{"compound": "Rb3VSe4", "space_group": "I-42m", "method": "PW91", "remark": "doubtful: it includes the strain energy of another functional's geometry", "formation energy [eV per atom]": -1.0}
{"compound": "NiBi2SnO6", "space_group": "Cm", "method": "PBEsol", "remark": "not the ground state; doubtful: it includes the strain energy of another functional's geometry", "formation energy [eV per atom]": -1.2}
{"compound": "O6 Sn5 Zn1", "space_group": "No. 25", "method": "SevenNet-0 (machine-learned potential)", "remark": "doubtful: it includes the strain energy of another functional's geometry", "formation energy [eV per atom]": -1.3}
{"compound": "Co1 Mo1 Re6", "space_group": "No. 187", "method": "PBE", "remark": "doubtful: it includes the strain energy of another functional's geometry", "formation energy [eV per atom]": 0.1}
{"compound": "B2 Co1 Mn3", "space_group": "No. 42", "method": "optB86b-vdW", "remark": "doubtful: it includes the strain energy of another functional's geometry", "formation energy [eV per atom]": -0.4}
{"compound": "Ba1 O6 Sr1 Ta2", "space_group": "No. 123", "method": "PBEsol", "formation energy [eV per atom]": -3.0}
{"compound": "Sc2AlN3", "space_group": "R3", "method": "PET-OMat-S+D3(BJ) (machine-learned potential)", "formation energy [eV per atom]": -1.7}
{"compound": "Cu4 Ga4 Ir1 Ni1", "space_group": "No. 99", "method": "PBE", "remark": "doubtful: it includes the strain energy of another functional's geometry", "formation energy [eV per atom]": -0.1}